DFT results

GFN1-xTB (tight binding) gives W2MoReS8 (P3m1) (+2.4% uniaxial strain along [11-20]) a density of states within about 0.4 eV of the Fermi level of 0.245 states/eV per atom. r²SCAN gives ScTaC2 (Fd-3m) a density of states within about 0.4 eV of the Fermi level of 0.134 states/eV per atom. PBEsol predicts that HfZrMoN3 (P-3m1) has a density of states within about 0.4 eV of the Fermi level of 0.467 states/eV per atom. vdW-DF-cx gives TiRuCo2Si8 (P2/m) (at 4 GPa) a density of states within about 0.4 eV of the Fermi level of 0.347 states/eV per atom. LDA gives CuInSiO4 (I212121) (remark: doubtful: it relaxed to a cell whose proportions differ from the given one's by over 8%) a density of states within about 0.4 eV of the Fermi level of 0.346 states/eV per atom. r²SCAN predicts that Co3Ni2Si10 (C2/m) (+0.75% shear strain between [010] and [001]) has a density of states within about 0.4 eV of the Fermi level of 0.193 states/eV per atom. PBE gives TiZr2Ge (R-3m) (remark: not the ground state) a density of states within about 0.4 eV of the Fermi level of 1.124 states/eV per atom and a largest spin moment on one atom of 0.917 μB. PBE gives C14 Laves phase NbFe2 (P63/mmc) (-4.5% biaxial strain in the (0001) plane) (remark: doubtful) a density of states within about 0.4 eV of the Fermi level of 1.200 states/eV per atom, a spin polarisation near the Fermi level of 9.71 % and a largest spin moment on one atom of 0.832 μB. PBE predicts that VFe2Sn (I4/mmm) (+1.5% biaxial strain in the (100) plane) has a density of states within about 0.4 eV of the Fermi level of 0.783 states/eV per atom, a largest spin moment on one atom of 1.528 μB, an energy relative to the unstrained cell of 5.238 meV/atom and a mean in-plane stress, positive in tension of 4.084 GPa. PBEsol gives Ni4SiGe3 (Pmn21) (+2% uniaxial strain along [001]) a density of states within about 0.4 eV of the Fermi level of 0.299 states/eV per atom. PBE gives CoNi3Si8 (Cmmm) (+6.75% shear strain between [100] and [001]) a density of states within about 0.4 eV of the Fermi level of 0.203 states/eV per atom. PBE gives HfWN2 (P-6) (-0.75% biaxial strain in the (0001) plane) a density of states within about 0.4 eV of the Fermi level of 0.156 states/eV per atom, an energy relative to the unstrained cell of 2.577 meV/atom and a mean in-plane stress, positive in tension of -4.671 GPa. vdW-DF2 gives ScB7N8 (Imm2) (remark: doubtful) a density of states within about 0.4 eV of the Fermi level of 0.084 states/eV per atom. r²SCAN predicts that InSb (Cmcm) has a density of states within about 0.4 eV of the Fermi level of 0.377 states/eV per atom and an energy relative to the P4/mmm structure of -211.5 meV/atom. PBEsol predicts that Zr3VTi4Si8 (Pmm2) has a density of states within about 0.4 eV of the Fermi level of 0.587 states/eV per atom. PBEsol predicts that TiNb3Al2C2 (P-3m1) (-2% biaxial strain in the (0001) plane) has a density of states within about 0.4 eV of the Fermi level of 0.349 states/eV per atom. WC gives ZrTi4V2N7 (R3m) (+2% biaxial strain in the (0001) plane) a density of states within about 0.4 eV of the Fermi level of 0.565 states/eV per atom. SCAN predicts that InAu3O2 (Pmma) (+1.5% uniaxial strain along [001]) has a density of states within about 0.4 eV of the Fermi level of 0.170 states/eV per atom. PBE gives HfNb2V3N6 (P3m1) (-1% uniaxial strain along [11-20]) a density of states within about 0.4 eV of the Fermi level of 0.383 states/eV per atom, an energy relative to the unstrained cell of 1.472 meV/atom and a uniaxial stress, positive in tension of -4.754 GPa. PBEsol predicts that HfZrTiN3 (C2/m) (+1% biaxial strain in the (001) plane, other dimensions held) has a density of states within about 0.4 eV of the Fermi level of 0.318 states/eV per atom, an energy relative to the unstrained cell of 4.110 meV/atom and a mean in-plane stress, positive in tension of 6.144 GPa. PBEsol predicts that schreibersite (Fe3P) (+0.5% uniaxial strain along [001]) has a density of states within about 0.4 eV of the Fermi level of 0.969 states/eV per atom, a spin polarisation near the Fermi level of -21.84 %, a largest spin moment on one atom of 2.054 μB, an energy relative to the unstrained cell of 0.245 meV/atom and a uniaxial stress, positive in tension of 1.256 GPa. When unstrained Fe3P (Fe3P type, I-4) is measured, the ordered moment is 1.25 μB (for Fe, Fe(III) site, neutron diffraction). r2SCAN+rVV10 gives W2MoReSe8 (Pm) a density of states within about 0.4 eV of the Fermi level of 0.275 states/eV per atom. PBE gives WGe2SiO8 (Immm) (+2.4% biaxial strain in the (001) plane, other dimensions held) a density of states within about 0.4 eV of the Fermi level of 0.230 states/eV per atom, an energy relative to the unstrained cell of 16.86 meV/atom and a mean in-plane stress, positive in tension of 10.98 GPa. PBE predicts that RuMo3Si8 (Cmmm) (-2% uniaxial strain along [010]) has a density of states within about 0.4 eV of the Fermi level of 0.312 states/eV per atom. r²SCAN predicts that TaNbVN3 (P-6m2) (P-6m2 order with 0% unlike pairs) has a density of states within about 0.4 eV of the Fermi level of 0.135 states/eV per atom and an energy relative to the P3m1 order of 1.935 meV/atom. PBEsol predicts that Mg2Cu4S3Se3 (P3m1) has a density of states within about 0.4 eV of the Fermi level of 0.667 states/eV per atom. PBEsol predicts that Hf3Pt2Si3 (Cmcm) has a density of states within about 0.4 eV of the Fermi level of 0.404 states/eV per atom. PBE predicts that Ti7IrSi8 (Pm) has a density of states within about 0.4 eV of the Fermi level of 0.489 states/eV per atom. PBEsol gives TiTa5Ru6 (P2/m) (at 12 GPa) a density of states within about 0.4 eV of the Fermi level of 0.580 states/eV per atom. PBEsol gives MoGe2 (Pnma) (+3% uniaxial strain along [001]) a density of states within about 0.4 eV of the Fermi level of 0.167 states/eV per atom. PBEsol gives ScMnSi (P-62m) (spins alternating (0001) planes) a density of states within about 0.4 eV of the Fermi level of 0.789 states/eV per atom, a largest spin moment on one atom of 1.988 μB and an energy relative to the ferromagnetic start of 93.22 meV per Mn atom. PBE gives HfZr2N3 (P-3m1) a density of states within about 0.4 eV of the Fermi level of 0.270 states/eV per atom.